We ran r²SCAN on Zr3InN (Pm-3m) and found that its density is 7.293 g/cm³, its mean NN distance is 2.441 angstrom, its a is 4.509 angstrom and its average Zr-site bond length (2 nearest neighbors) is 2.254 angstrom.
When ordered Mg0.4Zn0.6S (Imm2) is calculated with r²SCAN, the density is 3.238 g/cm³, the mean NN distance is 2.356 angstrom, the a is 3.882 angstrom, the b is 19.50 angstrom, the lattice parameter c is 5.487 angstrom and the average S-site bond length (4 nearest neighbors) is 2.382 angstrom.
We ran GGA-PBEsol on HfNbTi2N4 (I4/mmm) and found that its density is 8.600 g/cm³, its mean NN distance is 2.165 angstrom, its a is 4.343 angstrom, its lattice parameter c is 8.664 angstrom and its average Nb-site bond length (6 nearest neighbors) is 2.171 angstrom.
We ran r²SCAN on La2Y2GePTe2 (P2/m) and found that its density is 5.734 g/cm³, its mean NN distance is 3.016 angstrom, its a is 7.489 angstrom, its b is 4.322 angstrom, its lattice parameter c is 7.712 angstrom and its conventional unit-cell parameter β is 109.1 °.
When TiV (Imma) is calculated with r²SCAN, the density is 5.387 g/cm³ and the mean NN distance is 2.545 angstrom.
When Pb2HgSeTe2 (P1) is calculated with HSE, the density is 7.970 g/cm³, the mean NN distance is 2.844 angstrom, the a is 4.482 angstrom, the b is 6.689 angstrom, the lattice parameter c is 7.465 angstrom and the average Pb-site bond length (4 nearest neighbors) is 3.101 angstrom.
When BaAlAs2O8 (P-3m1) is calculated with r²SCAN, the density is 4.136 g/cm³, the mean NN distance is 1.791 angstrom, the a is 5.310 angstrom, the lattice parameter c is 7.268 angstrom and the average As-site bond length (4 nearest neighbors) is 1.675 angstrom.
When Ca3Bi2 (R-3) is calculated with r²SCAN, the density is 5.176 g/cm³, the mean NN distance is 3.187 angstrom, the a is 9.390 angstrom, the lattice parameter c is 20.35 angstrom and the average Ca-site bond length (first coordination sphere) is 3.513 angstrom.